1. CsPbGeO3F [P-6m2]: GW (G₀W₀@r2SCAN) calculated minimum vertical band gap 4.777 eV
2. Zr-Ni-Cu compound Zr₂Ni₃Cu₃ [R32]: r2SCAN meta-GGA DOS near E_F (about ±0.2 eV) 0.419 states/eV per atom
3. rubidium magnesium silver telluride RbMgAgTe₂ [I4̄m2]: r2SCAN meta-GGA cell volume per atom 32.3 A^3/atom
4. LuScCu2O2Se2 [P4mm]: RS-DDH optical absorption threshold at 10 per micron 2.658 eV, reflectance at 589 nm 26.97 %, refractive index n (λ = 589 nm) 3.161, absorption index k at 589 nm 0.035, refractive index n (λ = 193 nm) 2.842, absorption index k at 193 nm 1.867
5. La-Co-Au-In compound La₁₂CoAuIn₄ [P6̄2m]: r2SCAN meta-GGA mass density 6.968 g cm⁻³, average nearest-neighbor distance 3.146 Å, lattice parameter a 9.004 Å, unit-cell parameter c 8.086 Å, average distance from the Co site to its 6 nearest neighbors 2.782 Å
6. iron silicide Fe₃Si [Fm3̄m], ferromagnetic (110) planes stacked antiferromagnetically: r2SCAN meta-GGA net spin moment 0.00 μ_B/atom [expt.: Fe3Si (D0_3 (AlFe3 type), Fm-3m): saturation moment per atom = 1.21 μB (6.5 K)]
7. cubic perovskite LaCoO₃: BLYP (remark: doubtful) net spin moment 0.32 μ_B/atom [expt.: LaCoO3 (phase not stated): saturation moment per atom = 0.14 μB (epitaxial film under tensile strain)]
8. niobium tungsten molybdenum sulfide NbWMoS₆ [P3m1], uniaxial strain ε = +3% along [112̄0]: r2SCAN+D3(BJ) mean lateral strain ε_lat -0.691 %